1. orthorhombic WBaF8 (P2_12_12_1): r2SCAN enthalpy of formation -3.3 eV/atom
2. monoclinic GaCu3O6 (C2/m): r2SCAN enthalpy of formation -0.9 eV/atom